Simulation summary

formula & system & functional & remark & net Mo atom uptake per ALD cycle at 100 °C [atoms/nm²] & net Mo atom uptake per ALD cycle at 200 °C [atoms/nm²] & net Mo atom uptake per ALD cycle at 300 °C [atoms/nm²] & net Mo atom uptake per ALD cycle at 400 °C [atoms/nm²] \\
\hline
thermal atomic layer deposition of molybdenum on Mo(110) from Mo(η3-allyl)Cp(CO)2 with HCHO as the co-reactant & doses: 10 Pa for 2 s then 100 Pa for 10 s, with 5 s purges & a mean-field microkinetic model on rev-vdW-DF2 (worse than guessing on published processes) & this model missed its lab check; the precursor already loosens a ligand as it lands; the model has no sink for the precursor's carbon, so any that stays limits growth; saturation is unsure, as dense layers rebuild the surface; no growth of Mo, with solid C favoured; that may be false, as this functional puts deposition too far uphill & 0.00 & 0.00 & 0.00 & 0.00 \\